Simulation summary

ordered Mg$_{0.5}$Cd$_{0.25}$Hg$_{0.25}$Te [I$\bar{4}$], -1.5% equibiaxial strain in (001) | WC | hole conductivity effective mass (directional harmonic mean): 0.253 mₑ
ordered CdHf$_{0.5}$Ti$_{0.5}$O$_3$ [R3], -3% uniaxial deformation along [0001] | r²SCAN (remark: doubtful) | hole conductivity effective mass (directional harmonic mean): 1.494 mₑ